AgN4NaTa2 (P1, No. 1), at p = 8 GPa by r2SCAN → longest Na–neighbour distance in the first coordination sphere 2.327 Å, ΔV/V_0 -6.787 %
Na2FeC5N6H4O3 (Pnnm, No. 58), ε_biax = -1% in the (001) plane by PBEsol → longest Na–neighbour distance in the first coordination sphere 2.515 Å, strain along the (001) plane normal 0.885 %
ordered NaLiMg0.5Zn0.5Te2 (Cm, No. 8), +3.6% axial strain in the [010] direction by HSE06 → longest Na–neighbour distance in the first coordination sphere 3.683 Å, mean lateral strain ε_lat -0.963 %
AgAs2Na5S8 (Pm, No. 6), +0.75% axial strain in the [010] direction by r2SCAN → longest Na–neighbour distance in the first coordination sphere 2.805 Å
HgNa (Cmcm, No. 63), at p = 4 GPa by PBEsol → longest Na–neighbour distance in the first coordination sphere 4.303 Å, ΔV/V_0 -13.59 %
Na2NiO2 (Immm, No. 71), ε_biax = -1% in the (100) plane by r2SCAN → longest Na–neighbour distance in the first coordination sphere 2.282 Å, strain along the (100) plane normal 0.280 %